{"formula": "triclinic Zr4N3", "sg": "P-1, No. 2", "case": "oxygen on the nitrogen site (site 1 of 2), on 1 of 12 sublattice sites", "xc": "PBEsol", "mean density of states in a window of roughly ±0.4 eV centred on E_F [states/eV per atom]": 0.387}
{"formula": "tetragonal Hf2VC3", "sg": "I4/mmm, No. 139", "case": "boron on the carbon site (next to 2 Hf and 4 V), on 1 of 15 sublattice sites", "xc": "MVS", "mean density of states in a window of roughly ±0.4 eV centred on E_F [states/eV per atom]": 0.300}
{"formula": "Sr2Pb4TeSe5", "sg": "C2/m", "xc": "r²SCAN", "average electron effective mass [mₑ]": 0.23}
{"formula": "tetragonal BaRuAs", "sg": "P4/nmm, No. 129", "xc": "PET-OMat-S (machine-learned potential)", "c11 [GPa]": 95.68, "c12 [GPa]": 16.02, "c13 [GPa]": -0.18, "c33 [GPa]": -0.25, "c44 [GPa]": -0.01}
{"formula": "hexagonal Hf4InC2As", "sg": "P-6m2, No. 187", "case": "(11-20) surface plane, 5.0 Å slab", "xc": "LDA", "work function Φ [eV]": 4.1}
{"formula": "CoNi3Cu2", "case": "film, in (0001) orientation,, approximately 12 Å thick, with Ru on the outermost Ni sites", "xc": "r²SCAN", "work function Φ [eV]": 5.5}
{"formula": "trigonal Mg2Cd3HgTe6", "sg": "P3m1, No. 156", "case": "neutral vacant magnesium site (site 2 of 2), 36-site supercell", "xc": "r²SCAN+D3(BJ)-ATM", "theoretical electronic gap between occupied and empty levels [eV]": 0.000}
{"formula": "CdCN2", "sg": "R-3m", "case": "Al substituting for C, 1 in 16", "xc": "r²SCAN+D3(BJ)-ATM", "energy of substitution [eV]": 2.8}
{"formula": "tetragonal HfNi4Al3", "sg": "P4/mmm, No. 123", "case": "neutral aluminum-on-hafnium antisite defect, 32-site supercell", "xc": "PBEsol", "mean density of states in a window of roughly ±0.4 eV centred on E_F [states/eV per atom]": 0.504}
{"formula": "hexagonal Ti4RuAlN2", "sg": "P-6m2, No. 187", "case": "(11-20) surface plane, 5.9 Å slab", "xc": "r²SCAN+SOC", "remark": "doubtful: it includes the strain energy of another functional's geometry", "E_surf [J/m²]": 2.4}
{"formula": "tetragonal Sc2InAlC", "sg": "P4/mmm, No. 123", "xc": "TM", "mean density of states in a window of roughly ±0.4 eV centred on E_F [states/eV per atom]": 0.270}
{"formula": "tetragonal Ru4RhPt3", "sg": "P4mm, No. 99", "case": "(110) surface plane, 7.6 Å slab", "xc": "r²SCAN", "average nearest-neighbor distance [angstrom]": 2.575, "distance between the top and bottom atomic planes of the slab [angstrom]": 5.778, "shortest interatomic distance d_min [angstrom]": 2.494}
{"formula": "CaCd2TeO6", "sg": "R3", "xc": "HSE06", "E_form [eV atom⁻¹]": -1.6}
{"formula": "tetragonal La2ZnO2", "sg": "I4/mmm, No. 139", "case": "neutral vacant oxygen site, 25-site supercell", "xc": "r²SCAN", "mean density of states in a window of roughly ±0.4 eV centred on E_F [states/eV per atom]": 0.566}
{"formula": "tetragonal AuAg2In", "sg": "I4/mmm, No. 139", "case": "(100) surface plane, 6.1 Å slab", "xc": "HSE06", "remark": "doubtful", "work function Φ [eV]": 4.3}
{"formula": "monoclinic CsMgInAs2", "sg": "C2/m, No. 12", "case": "(010) surface plane, 6.6 Å slab", "xc": "r²SCAN", "work function Φ [eV]": 3.7}
{"formula": "orthorhombic Ca4MgCo3S8", "sg": "Fmm2, No. 42", "xc": "r²SCAN", "net magnetic moment μ [μB per atom]": 0.4}
{"formula": "tetragonal Pt5Au", "sg": "P4/mmm, No. 123", "case": "(110) surface plane, 9.9 Å slab", "xc": "HISS", "remark": "doubtful", "mean density of states in a window of roughly ±0.2 eV centred on E_F [states/eV per atom]": 0.847}
{"formula": "rhombohedral Ba3MoO6", "sg": "R-3, No. 148", "xc": "HSE06", "theoretical maximum gap around the Fermi energy [eV]": 3.840, "theoretical electronic gap between occupied and empty levels [eV]": 3.840}
{"formula": "CSi7", "sg": "P-4m2", "case": "neutral Si vacancy (site 1 of 4), 32-atom cell, C-rich", "xc": "PET-OMat-S (machine-learned potential)", "defect formation energy [eV]": 3.0}
{"formula": "orthorhombic Cs4H3Br", "sg": "Pmmm, No. 47", "case": "neutral vacant bromine site, 32-atom supercell, referenced to the pure elements", "xc": "MACE-MPA-0 (machine-learned potential)", "defect formation energy [eV]": 4.0}
{"formula": "orthorhombic ytterbium(II) bromide", "sg": "Pbcn, No. 60", "case": "(110) surface plane, 10.1 Å slab", "xc": "TM", "remark": "4f levels left out", "CBM depth below vacuum [eV]": 2.8}
{"formula": "orthorhombic MnAl2", "sg": "Fddd, No. 70", "case": "neutral carbon interstitial defect, in the aluminum-rich limit, using a cell of 24 atoms", "xc": "PBEsol", "defect formation energy [eV]": 0.5}
{"formula": "orthorhombic Ta7Nb5", "sg": "Cmmm, No. 65", "xc": "HSEsol", "mean density of states in a window of roughly ±0.4 eV centred on E_F [states/eV per atom]": 1.141}